Computed values

| Crystal | Space group | System | Method | Remark | Result |
|---|---|---|---|---|---|
| hexagonal MgSiN₂ (magnesium silicon nitride) | P6̄m2 | - | GGA-PBE | - | average volume per atom 10.0 Å^3/atom |
| monoclinic ordered Sb₂Se₀.₅Te₂.₅ | Cm | pressure: 2 GPa | PET-MAD-S 1.6+D3(BJ) (machine-learned potential) | - | average volume per atom 30.0 Å^3/atom |
| MoW3S6Se2 | Cm | - | PBE+D3(BJ) | - | theoretical minimum direct band gap 1.359 eV |
| tetragonal VTiCa₂O₆ | P4/mmm | pressure: 6 GPa | GGA-PBEsol | doubtful | magnetization M 0.04 μ_B/atom |